First-principles data

According to GGA-PBEsol, ZnHfO3 (R3c) has an orientationally averaged effective hole mass (harmonic average) of 2.508 mₑ, a shear modulus (VRH average) of 76.69 GPa, a Hill-averaged Young's modulus of 201.5 GPa, a second-order elastic constant C11 of 303.2 GPa, a second-order elastic constant C12 of 147.4 GPa and a second-order elastic constant C13 of 121.5 GPa.

At the r²SCAN level, RuTaP (F-43m, no. 216) shows an orientationally averaged effective hole mass (harmonic average) of 0.618 mₑ.

At the LDA level, ZnCN2 (zinc carbodiimide) (R-3m, no. 166) (remark: doubtful) shows an orientationally averaged effective hole mass (harmonic average) of 0.840 mₑ.

According to r²SCAN, Be3Mg2STe4 (R3m, no. 160) has an orientationally averaged effective hole mass (harmonic average) of 0.473 mₑ.

At the r²SCAN level, Al5Ga2As5P2 (R3m, no. 160) shows an orientationally averaged effective hole mass (harmonic average) of 0.262 mₑ.

At the SCAN+rVV10 level, TlPS2TeSe (P1, no. 1) shows an orientationally averaged effective hole mass (harmonic average) of 0.547 mₑ.

According to LDA, AlGaB2N4 (Amm2, no. 38) has an orientationally averaged effective hole mass (harmonic average) of 0.623 mₑ.

According to EV93, CdSb2 (Pna2_1, no. 33) has an orientationally averaged effective hole mass (harmonic average) of 0.431 mₑ.

At the r²SCAN level, Ga2B4As3Sb3 (P3m1) shows an orientationally averaged effective hole mass (harmonic average) of 0.188 mₑ.

According to GGA-PBEsol, SnZnBeSiAs4 (I-4, no. 82) has an orientationally averaged effective hole mass (harmonic average) of 0.138 mₑ, a shear modulus (VRH average) of 41.90 GPa, a Hill-averaged Young's modulus of 104.8 GPa, a second-order elastic constant C11 of 108.5 GPa, a second-order elastic constant C12 of 50.80 GPa and a second-order elastic constant C13 of 50.55 GPa.

At the r2SCAN+D3(BJ) level, Al3In2P4As (Imm2, no. 44) shows an orientationally averaged effective hole mass (harmonic average) of 0.402 mₑ.

At the HSE06 level, NaInSTe (Cc) (remark: doubtful) shows an orientationally averaged effective hole mass (harmonic average) of 1.011 mₑ.

According to BEEF-vdW, Mg2Zn4S5Se (Pmm2) (remark: doubtful: the gap is so narrow that the bands may be inverted) has an orientationally averaged effective hole mass (harmonic average) of 0.499 mₑ.

According to r²SCAN, Zn2HgCdSe4 (R3m, no. 160) has an orientationally averaged effective hole mass (harmonic average) of 0.196 mₑ.

At the GGA-PBEsol level, Cd2Zn2S3Se (Amm2) shows an orientationally averaged effective hole mass (harmonic average) of 0.287 mₑ, a shear modulus (VRH average) of 23.29 GPa, a Hill-averaged Young's modulus of 62.53 GPa, a Voigt-Reuss-Hill Poisson ratio ν_VRH of 0.342 and a polycrystalline longitudinal sound velocity of 4.464 km s⁻¹.

At the r²SCAN level, InLiNa2Br2Cl4 (P1, no. 1) (remark: doubtful) shows an orientationally averaged effective hole mass (harmonic average) of 4.499 mₑ.

At the LAK level, Mg3HgTe3Se (R3m, no. 160) shows an orientationally averaged effective hole mass (harmonic average) of 0.350 mₑ and an energy of mixing ΔE_mix (reference states: HgMg3Se4 and HgMg3Te4, both in space group P-43m) of 8.018 meV atom⁻¹.

At the BLYP level, MgAl2HfO6 (R3) (remark: doubtful) shows an orientationally averaged effective hole mass (harmonic average) of 2.454 mₑ.

According to r²SCAN, Cs3OI (Pm-3m, no. 221) has an orientationally averaged effective hole mass (harmonic average) of 0.998 mₑ.

At the LDA level, Ba2MgTeO6 (Fm-3m) (remark: doubtful) shows an orientationally averaged effective hole mass (harmonic average) of 1.157 mₑ.

At the r²SCAN level, Mg4Te5O3 (R3, no. 146) shows an orientationally averaged effective hole mass (harmonic average) of 0.517 mₑ.

According to r²SCAN, In2SiGeO7 (P21) (remark: doubtful) has an orientationally averaged effective hole mass (harmonic average) of 2.104 mₑ.

According to r2SCAN+rVV10, In4LiF5 (I4/m, no. 87) has an orientationally averaged effective hole mass (harmonic average) of 1.014 mₑ.

According to GGA-PBEsol, AlAuO2 (Pna2_1, no. 33) has an orientationally averaged effective hole mass (harmonic average) of 0.909 mₑ, a shear modulus (VRH average) of 31.29 GPa, a Hill-averaged Young's modulus of 78.08 GPa, a Voigt-Reuss-Hill Poisson ratio ν_VRH of 0.247 and a polycrystalline longitudinal sound velocity of 3.678 km s⁻¹.